DFT results

A Fe substitutional on Zr in monoclinic zirconium dioxide in P2₁/c (net spin 5 μB at charge +1 and 4 μB at charge 0) was studied in HSE06 (remark: the spin is unsure), where its mass-weighted atomic displacement between the relaxed +1 and 0 charge states equals 2.85 amu^½ Å and its largest shift in atomic position between the relaxed +1 and 0 charge states equals 0.23 Å.